DFT results

Crystal; Space group; Case; Functional; Remark; Result
aluminum nitride; -; antimony atom occupying a nitrogen lattice site (Sb_{N}), charge +3, spin 3/2, about C3v symmetry, nucleus: Al with 4 N at 1.85 to 1.91 Å, 4.93 Å from the atom with the most spin, mean of 6 alike; HSE06; the ground state is unsure; "quadrupole coupling eQVzz/h of ²⁷Al -5.28 MHz; field-gradient asymmetry η 0.59; net spin on the atom (in its Voronoi cell) 0.007 electrons; net p spin on the atom (in its PAW sphere) 0.004 electrons; net d spin on the atom (in its PAW sphere) 0.002 electrons"
α-Al2O3; R-3c; S on O's site, charge +1, spin 1/2, about C2 symmetry, nucleus: Al with 5 O at 1.77 to 2.09 Å and 1 S at 2.28 Å, 2.28 Å from the atom with the most spin, mean of 2 alike; r²SCAN on HSE06 geometries; this charge is never the stable one; "quadrupole coupling eQVzz/h of ²⁷Al -7.17 MHz; net spin on the atom (in its Voronoi cell) 0.014 electrons"
ordered Hf₀.₅Zr₀.₅O₂; Pc, monoclinic; complex formed by a tungsten atom occupying a hafnium lattice site and an aluminum atom occupying a hafnium lattice site (W_{Hf}–Al_{Hf}), polar orthorhombic phase, Hf and Zr in alternate (001) planes, charge 0, spin 1/2, about C1 symmetry, nucleus: Al with 6 O at 1.89 to 2.13 Å, part of the defect, 3.76 Å from the atom with the most spin; HSE06; the sign means little, as η is near 1; "quadrupole coupling eQVzz/h of ²⁷Al 2.88 MHz; field-gradient asymmetry η 0.95"